With MEAM (force field), we obtain for D022 VNi3 [#139] (+3.38% shear strain between [100] and [001]) a lowest Γ-point phonon frequency excluding acoustic modes (imaginary reported as negative) of 128.8 cm⁻¹.
Calculations on Ti6Ga2C [#123] with HSE06 yield an average volume per atom of 15.0 A^3/atom.
Calculations on CsCdAs [P4/nmm] with HSE06 yield a theoretical energy band gap of 0.84 eV.
Calculations on Y2RuPtZn [#44] with PBEsol+DMFT yield a max. long-lived d moment (PM state) of 0.064 μB, a maximum equal-time d-shell moment of 1.440 μB and a quasiparticle mass enhancement of 1.062.
Calculations on NiRh2Ga3 [#123] with PBEsol yield an E_f of -0.59 eV per atom.
With HISS, we obtain for AgCuAl2S4 [#121] a theoretical minimum vertical band gap of 3.263 eV, a hole effective mass (harmonic mean over directions) of 0.665 m_e, a Hill-averaged shear modulus GH of 30.03 GPa, an aggregate Young's modulus Y (VRH) of 79.96 GPa, an elastic constant C11 of 106.2 GPa and an elastic constant C12 of 72.13 GPa.
Calculations on Sc3Hf2AlRh6 [Immm] (-3.6% biaxial strain in the (010) plane) with HSE06 yield a D(E) averaged from about 0.4 eV below to about 0.4 eV above EF of 0.307 states/eV per atom, an energy difference ΔE with respect to the unstrained lattice of 0.979 meV per atom and an average in-plane normal stress (+ tensile, − compressive) of -2.538 GPa.
Calculations on RbHgScF6 [#149] (-1.2% uniaxial strain along [11-20]) with r²SCAN yield an ε(0) of 7.6.
With r²SCAN, we obtain for Ag2Al [Cmmm] an a of 4.161 angstrom, a unit cell dimension b of 12.36 angstrom, a unit-cell parameter c of 3.842 angstrom, a density of 8.159 g/cc and a mean nearest-neighbour distance of 2.794 angstrom. When Ag2Al (Mg type (hP2), P63/mmc) is measured, the density is 8.12 g/cm³.
With PBEsol, we obtain for Ti2IrB2 [#127] a bulk modulus B of 264 GPa.
Calculations on BeCdSSe [#156] with PBEsol+D3(BJ) yield a conduction-band effective mass of 0.15 m_e.
Calculations on NaMg2AlTe4 [#121] (at 1.5 GPa) with HSE06 yield a theoretical minimum vertical band gap of 2.975 eV.